{"compound": "AgInSe₂O₈", "space_group": "C2/m", "method": "r2SCAN meta-GGA", "hole effective mass along the b axis [m_e]": 3.8, "effective hole mass 2° away from the [101] direction [m_e]": 4.7, "effective hole mass 9° away from the [101̄] direction [m_e]": 38}
{"compound": "Li₃CmSe₃", "space_group": "R3̄", "method": "r2SCAN meta-GGA", "in-plane (ab) hole effective mass [m_e]": 2.2, "hole mass parallel to the c-axis [m_e]": 0.50}
{"compound": "barium cadmium sulfide BaCdS₂", "space_group": "Pnma", "method": "r2SCAN+rVV10", "hole mass along the a-axis [m_e]": 0.38, "hole mass parallel to the c-axis [m_e]": 4.5, "hole effective mass along the b axis [m_e]": 4.6}
{"compound": "potassium scandium molybdenum oxide K₃Sc₂MoO₆", "space_group": "C2/m", "method": "r2SCAN+U", "hole effective mass along the b axis [m_e]": 2.8, "hole mass along the a-axis [m_e]": 2.9}
{"compound": "CoLa₂GeO₆", "space_group": "R3̄", "method": "r2SCAN+U", "in-plane (ab) hole effective mass [m_e]": 3.1, "hole mass parallel to the c-axis [m_e]": 3.7}
{"compound": "strontium zirconium fluoride Sr₂ZrF₈", "space_group": "C2/m", "method": "r2SCAN meta-GGA", "hole effective mass along the b axis [m_e]": 12, "m* of holes at 6° from the normal to (001) [m_e]": 18, "hole effective mass at 6 degrees from the crystallographic a direction [m_e]": 50}
{"compound": "YSc₃B₄O₁₂", "space_group": "P1̄", "method": "r2SCAN meta-GGA", "effective hole mass 11° away from the [011] direction [m_e]": 2.5, "hole effective mass at 11° from the normal to the bc plane [m_e]": 2.6, "effective hole mass 11° away from the [011̄] direction [m_e]": 4.2}
{"compound": "YLiAsH", "space_group": "P4/nmm", "method": "r2SCAN meta-GGA", "in-plane (ab) hole effective mass [m_e]": 1.8, "hole mass parallel to the c-axis [m_e]": 0.64}